Sr5GeAs2 in No. 2
functional: r2SCAN
magnetic moment: 0.00 μB per atom

TiRu3B2 in No. 62
functional: r2SCAN
density: 9.22 g/cm³
energy above competing phases: 56 meV/atom
cohesive energy: 6.49 eV/atom
states at Fermi level: 0.59 per eV per atom

FeSc3O6 in No. 73
functional: r2SCAN+U
volume: 11.6 Å³ per atom

Bi2VTe5 in No. 166
functional: r2SCAN+rVV10
formation energy: -0.27 eV per atom